Within HSE06 on r2SCAN geometries, an O atom (bonded to 1 In, 1 Ga and 1 Zn at 1.79 to 2.09 Å) in amorphous InGaZnO4 (defect-free, quenched sample 1) (remark: such values missed their lab check; a learned potential made the glass) is found to have a C_Q(¹⁷O) of 5.15 MHz.